Computed values

zinc-blende gallium(III) phosphide, complex formed by a Cd atom occupying a Ga lattice site and a Cd atom occupying a Ga lattice site (Cd<sub>Ga</sub>–Cd<sub>Ga</sub>), charge -1, spin 1/2, about C2v symmetry, nucleus: P with 3 Ga at 2.33 to 2.35 Å and 1 Cd at 2.53 Å, 3.92 Å from the atom with the most spin, mean of 2 alike / r2SCAN on HSE06 geometries / local spin population from Voronoi analysis: 0.118 electrons
monoclinic ZrO2 (P21/c), Ga on Zr's site next to Ti on Zr's site, charge 0, spin 1/2, about C1 symmetry, nucleus: Zr with 7 O at 2.05 to 2.23 Å, 2.15 Å from the atom with the most spin / PBEsol on HSE06 geometries (remark: a lower, rearranged state exists) / local spin population from Voronoi analysis: -0.014 electrons
monoclinic hafnium dioxide, complex formed by Li at an interstitial site and a Ba atom occupying a Hf lattice site (Li<sub>i</sub>–Ba<sub>Hf</sub>), charge 0, spin 1/2, about C1 symmetry, nucleus: Hf with 7 O at 1.96 to 2.30 Å, 2.3 Å from the atom with the most spin / PBEsol on HSE06 geometries (remark: this charge is never the stable one) / local spin population from Voronoi analysis: -0.009 electrons
4H-silicon carbide (#186), complex formed by a vanadium atom occupying a Si lattice site and a Cl atom occupying a C lattice site, 4H polytype, charge 0, spin 1, on the quasi-cubic site of C and the quasi-cubic site of Si, about Cs symmetry, nucleus: Si with 4 C at 1.84 to 1.90 Å, 3.16 Å from the atom with the most spin, mean of 4 alike / HSE / local spin population from Voronoi analysis: 0.005 electrons / PAW-sphere s spin population of the atom: 0.001 electrons / p-orbital spin population in the atom's PAW sphere: 0.002 electrons
theta-Al2O3 (C2/m), Hf on Al's site next to Si on Al's site, charge +1, spin 1/2, on the Al site with 4 O at a mean 1.77 Å and the Al site with 6 O at a mean 1.93 Å, about Cs symmetry, nucleus: Si with 4 O at 1.63 to 1.66 Å, part of the defect, 3.23 Å from the atom with the most spin / DD-PBE0 on HSE06 geometries (remark: this charge is never the stable one) / local spin population from Voronoi analysis: 0.001 electrons
rutile titania (#136), Co atom occupying a Ti lattice site (Co<sub>Ti</sub>), charge +1, spin 1, about C1 symmetry, nucleus: O with 3 Ti at 1.90 to 2.02 Å, 2.83 Å from the atom with the most spin / r2SCAN on HSE06 geometries (remark: this charge is never the stable one) / local spin population from Voronoi analysis: 0.017 electrons
wurtzite aluminum nitride, complex formed by H at an interstitial site and a Be atom occupying an Al lattice site (H<sub>i</sub>–Be<sub>Al</sub>), charge -1, spin 1/2, about Cs symmetry, nucleus: Al with 4 N at 1.90 to 1.92 Å and 1 H at 2.05 Å, 2.05 Å from the atom with the most spin / DD-PBE0 on HSE06 geometries (remark: this charge is never the stable one) / local spin population from Voronoi analysis: 0.006 electrons
ordered Hf<sub>0.5</sub>Zr<sub>0.5</sub>O<sub>2</sub> (#7), complex formed by H at an interstitial site and a W atom occupying a Hf lattice site (H<sub>i</sub>–W<sub>Hf</sub>), polar orthorhombic phase, Hf and Zr in alternate (001) planes, charge 0, spin 1/2, about C1 symmetry, nucleus: Zr with 7 O at 2.04 to 2.26 Å, 3.49 Å from the atom with the most spin / HSE / local spin population from Voronoi analysis: 0.003 electrons / PAW-sphere s spin population of the atom: 0.002 electrons / integrated d spin density inside the atomic PAW sphere: 0.002 electrons
low quartz (silicon dioxide), complex formed by a Zr atom occupying a Si lattice site and a F atom occupying an O lattice site (Zr<sub>Si</sub>–F<sub>O</sub>), charge 0, spin 1/2, about C1 symmetry, nucleus: Si with 3 O at 1.61 to 1.62 Å and 1 F at 1.69 Å, 3.01 Å from the atom with the most spin / r2SCAN on HSE06 geometries (remark: this charge is never the stable one) / local spin population from Voronoi analysis: 0.174 electrons
hexagonal lanthanum(III) oxide, Co atom occupying a La lattice site (Co<sub>La</sub>), charge 0, spin 2, about Cs symmetry, nucleus: La with 7 O at 2.37 to 2.83 Å, 3.95 Å from the atom with the most spin, mean of 2 alike / HSE / local spin population from Voronoi analysis: 0.004 electrons / p-orbital spin population in the atom's PAW sphere: 0.001 electrons / integrated d spin density inside the atomic PAW sphere: 0.002 electrons / f-electron spin density integrated over the atomic PAW sphere: 0.001 electrons
cubic gallium(III) arsenide, complex formed by a Si atom occupying a Ga lattice site and an O atom occupying an As lattice site (Si<sub>Ga</sub>–O<sub>As</sub>), charge +1, spin 1/2, about C1 symmetry, nucleus: Ga with 4 As at 2.45 to 2.46 Å, 4.08 Å from the atom with the most spin / DD-PBE0 on HSE06 geometries (remark: this charge is never the stable one) / local spin population from Voronoi analysis: 0.023 electrons
zinc-blende indium(III) phosphide (#216), In-on-P antisite (In<sub>P</sub>), charge 0, spin 1, about C3v symmetry, nucleus: In with 3 P at 2.56 to 2.57 Å and 1 In at 2.65 Å, 2.65 Å from the atom with the most spin / PBEsol on HSE06 geometries / local spin population from Voronoi analysis: 0.010 electrons
beta-silicon nitride, Hg atom occupying a Si lattice site (Hg<sub>Si</sub>), charge +1, spin 3/2, about C1 symmetry, nucleus: Si with 4 N at 1.71 to 1.74 Å, 3.66 Å from the atom with the most spin / PBEsol on HSE06 geometries (remark: the ground state is unsure) / local spin population from Voronoi analysis: 0.007 electrons
beta-Ga2O3 (C2/m), F on O's site next to Li on Ga's site, charge +2, spin 3/2, on the Ga site with 4 O at a mean 1.84 Å and the O site with 4 Ga at a mean 2.01 Å, about Cs symmetry, nucleus: Ga with 6 O at 1.93 to 2.06 Å, 4.4 Å from the atom with the most spin, mean of 2 alike / PBEsol on HSE06 geometries (remark: the ground state is unsure) / local spin population from Voronoi analysis: -0.005 electrons
diamond cubic Si (Fd-3m), Be on Si's site, charge -1, spin 1/2, about Cs symmetry, nucleus: Si with 4 Si at 2.36 to 2.37 Å, 2.36 Å from the atom with the most spin, mean of 2 alike / HSE (remark: probably depends on the cell's size) / local spin population from Voronoi analysis: 0.021 electrons / p-orbital spin population in the atom's PAW sphere: 0.007 electrons / integrated d spin density inside the atomic PAW sphere: 0.002 electrons
Si<sub>2</sub>N<sub>2</sub>O (disilicon dinitride oxide) (#36), Mn atom occupying a Si lattice site (Mn<sub>Si</sub>), charge +1, spin 1, about C1 symmetry, nucleus: Si with 1 O at 1.61 Å and 3 N at 1.71 to 1.77 Å, 3.07 Å from the atom with the most spin, mean of 2 alike / HSE / local spin population from Voronoi analysis: 0.009 electrons / PAW-sphere s spin population of the atom: 0.002 electrons / p-orbital spin population in the atom's PAW sphere: 0.004 electrons / integrated d spin density inside the atomic PAW sphere: 0.002 electrons
cubic diamond (carbon), substitutional Cd (Cd<sub>C</sub>), charge -1, spin 1/2, about C3v symmetry, nucleus: Cd with 12 C at 1.90 to 2.60 Å, part of the defect, 1.94 Å from the atom with the most spin / HSE / local spin population from Voronoi analysis: 0.118 electrons / PAW-sphere s spin population of the atom: -0.009 electrons / p-orbital spin population in the atom's PAW sphere: 0.123 electrons / integrated d spin density inside the atomic PAW sphere: 0.076 electrons / f-electron spin density integrated over the atomic PAW sphere: 0.009 electrons
zircon (ZrSiO<sub>4</sub>), complex formed by a P atom occupying a Si lattice site and a F atom occupying an O lattice site (P<sub>Si</sub>–F<sub>O</sub>), charge -1, spin 1/2, about C1 symmetry, nucleus: Zr with 7 O at 2.14 to 2.33 Å and 1 F at 2.18 Å, with the most spin / DD-PBE0 on HSE06 geometries (remark: this charge is never the stable one) / local spin population from Voronoi analysis: 0.387 electrons
HfSiO<sub>4</sub> (hafnium orthosilicate) (#141), complex formed by a missing O atom and a F atom occupying an O lattice site (V<sub>O</sub>–F<sub>O</sub>), charge 0, spin 1/2, about Cs symmetry, nucleus: Hf with 6 O at 2.09 to 2.26 Å and 1 F at 2.27 Å, 3.05 Å from the atom with the most spin / HSE (remark: this charge is never the stable one) / local spin population from Voronoi analysis: 0.172 electrons / PAW-sphere s spin population of the atom: 0.004 electrons / p-orbital spin population in the atom's PAW sphere: 0.005 electrons / integrated d spin density inside the atomic PAW sphere: 0.116 electrons